Simulation summary

Calculations on tetragonal MoAl2O6 (P42/mnm, tetragonal) with r2SCAN yield a directional harmonic mean hole mass ⟨1/m_h*⟩⁻¹ of 1.706 m0. Calculations on orthorhombic NaHF2 (Pnnm, orthorhombic) with PBEsol (remark: doubtful) yield a directional harmonic mean hole mass ⟨1/m_h*⟩⁻¹ of 7.816 m0. Calculations on monoclinic Zn2HgCdSe4 (Pm, monoclinic) with HSE06 (remark: doubtful) yield a directional harmonic mean hole mass ⟨1/m_h*⟩⁻¹ of 0.265 m0. With r2SCAN+D3(BJ), we obtain for rhombohedral AlLuMgO4 (R3m, rhombohedral) (remark: doubtful) a directional harmonic mean hole mass ⟨1/m_h*⟩⁻¹ of 2.037 m0. Calculations on triclinic ordered InTe0.5S2.5 (P1, triclinic) with mBJ (remark: doubtful) yield a directional harmonic mean hole mass ⟨1/m_h*⟩⁻¹ of 3.602 m0. Calculations on monoclinic CaSrBa2Se2S2 (P2/m, monoclinic) with PBEsol yield a directional harmonic mean hole mass ⟨1/m_h*⟩⁻¹ of 0.481 m0, a Hill-averaged shear modulus G_H of 27.83 GPa, an E_VRH of 69.74 GPa, a highest phonon frequency at q = 0 for the cell used in the calculation of 217.7 1/cm, an E_mix (ref. Ba2SrCaSe4 and Ba2SrCaS4, both P2/m) of 8.155 meV atom⁻¹ and a Poisson's ratio (Hill) of 0.253. Calculations on In5P2As3 (I-4m2) with MVS yield a directional harmonic mean hole mass ⟨1/m_h*⟩⁻¹ of 0.208 m0. Calculations on orthorhombic AlGa3BAs5 (Imm2, orthorhombic) with OFR2 yield a directional harmonic mean hole mass ⟨1/m_h*⟩⁻¹ of 0.148 m0.